DFT-LDA predicts that In substituting for Sn in Ag6SnSb (P4/mmm) (1 in 4) has a DOS near E_F (about ±0.4 eV) of 0.292 states/eV per atom.
r2SCAN+rVV10 predicts that intermetallic TaMn₄Al₃ (1 1 0) (P4/mmm) (6.3 Å thick film) (remark: doubtful) has a DOS near E_F (about ±0.2 eV) of 0.662 states/eV per atom and a spin polarization near E_F of -43.24 %.
DFT-LDA gives In₂SbSe (C2/m) a cell volume per atom of 25.3 Å3/atom.
DFT-LDA gives Zn on the Ga site (site 2 of 8) in Ga₈Se₅S₃ (P3m1) (1/24 substitution) (remark: doubtful) a net spin magnetization integrated over the cell of 0.117 μ_B and a max. atomic spin moment m_s of 0.027 μ_B.